HSE gives HfS₂ (hafnium disulfide) (No. 166) a calculated energy band gap of an isolated layer of 2.14 eV.
r2SCAN+rVV10 predicts that USe₂O₇ (No. 2) has a calculated energy band gap of an isolated layer of 2.73 eV and a calculated monolayer bandgap with SOC of 2.33 eV.
HSE predicts that Pu₂MgBr₆ (No. 12) has a calculated energy band gap of an isolated layer of 1.24 eV.
HSE predicts that TlMgP (No. 166) has a calculated energy band gap of an isolated layer of 1.71 eV.
HSE predicts that UTiCl6 (C2/m) has a calculated energy band gap of an isolated layer of 1.09 eV.
HSE gives VS₃ (No. 11) a calculated energy band gap of an isolated layer of 1.57 eV.
HSE gives CoI₂ (cobalt(II) iodide) (No. 164) a calculated energy band gap of an isolated layer of 2.69 eV.
HSE gives VYSe₂S₂ (No. 2) a calculated energy band gap of an isolated layer of 2.03 eV.